compound & space group & functional & E_f [eV per atom] \\
\hline
monoclinic BaLaTe₄ & C2/m, no. 12 & r²SCAN & -1.5 \\
triclinic Ba₈Ge₇O₂₁(SO₃) & P1, no. 1 & HSE06 & -2.3 \\
triclinic NiW₂₃N₄₈ & P1, no. 1 & r²SCANh & -0.1 \\
hexagonal BaSm₄Si₃O₁₂Se & P6₃, no. 173 & r²SCAN & -3.4 \\
hexagonal Hf₃Te₄ & P6₃/m, no. 176 & r²SCAN+rVV10 & -0.9 \\
tetragonal Sc₅GaS₄ & I4/m, no. 87 & r²SCAN & -1.8 \\
TaFeGe & P-62m & r²SCAN & -0.3 \\
Be2(BO3)(OH)·H2O & P1 & r²SCAN+rVV10 & -2.2 \\